DFT (PBEsol) gives the band of the O-H stretch of hydrogen-bonded OH bonded to Si (one mode per cell) at the reacting site after the step O-SiMe3* + MoO2Cl2 → O-MoO2Cl* + SiMe3Cl (earlier: SiMe3(NMe2) binds at O-H and loses NMe2 as HNMe2) on OH-terminated α-cristobalite SiO2(101) with 4.9 single Si-OH groups per nm² (computational cell 1.6 nm² in area) (remark: such values missed their lab check in r2SCAN+rVV10; the product may have lower forms) a harmonic normal-mode frequency of 3297 cm⁻¹.